Computed values

a-SiO2 with a surface OH coverage of 4.1 per nm², reaction Mo(CO)6 → Mo(CO)5* + CO at a full inhibitor layer of 1,2,4-triazole (bound by triazole + OH* → C2H2N3* + H2O; 3.4 per nm²), less one molecule per cell,, 1.45 nm² supercell, gas pressure 10 Pa / transition-state theory on optB88-vdW//r2SCAN+rVV10 (remark: not checked against measurements; one patch of a glass that a learned potential made; the slab has a lower form; with estimated vibrations) / log10 k_fwd (k_fwd in s⁻¹, adsorbed reactant) at 250 °C: -3.9